{"formula": "ordered CdS0.5Se0.5", "sg": "No. 156", "case": "+3% uniaxial deformation along [0001], cell otherwise fixed", "xc": "HSE06", "computed band gap [eV]": 1.2}